DFT results

Formula, Space group, Case, Functional, Remark, Result
BaPbCl4, P4/mmm, "neutral Pb vacancy, 24-atom cell", CAM-B3LYP, "doubtful: the moment doesn't fit the electron count, so bands are partly filled on this k-mesh", calculated widest gap near the Fermi level 4.609 eV; calculated gap between filled and empty levels 0.000 eV; net spin moment of the cell 1.749 μB; largest spin moment on one atom 0.169 μB
Mg₃Sc₄Se₈, C2/m, "cobalt replacing magnesium (CoMg) (site 1 of 2), substituted fraction x = 1/6", GGA-PBEsol, -, lattice constant a 10.83 Å; lattice constant b 10.76 Å; lattice constant c 7.620 Å; mean distance from the doped site to its 6 nearest neighbours 2.449 Å; change in volume per atom 0.946 %
Ti₂NbRu₆Al₃, P3̄m1, "(101̄0) surface, 7.4 Å slab", HSE, -, calculated band gap 0.00 eV
YNiZn₁₁, P1̄, -, r²SCAN, -, density of states within about 0.4 eV of the Fermi level 0.339 states/eV per atom